Computed values

| formula | case | method | remark | overall energy barrier including desorption (largest rise from any state to a subsequent one) [eV] |
|---|---|---|---|---|
| α-cristobalite SiO₂(101) surface with 4.9 single silanol groups/nm² | reaction O-Pd(acac)* + HCOOH → O-Pd(O2CH)* + Hacac (co-reactant's ligand exchange; following O-H* + Pd(acac)2 → O-Pd(acac)* + Hacac; the grafted Pd is bonded to one O and one OH of the surface), in-plane supercell area of 1.63 nm² | RPBE//r2SCAN+rVV10 | r2SCAN+rVV10 missed its lab check on barriers; other bonds change too | 1.26 |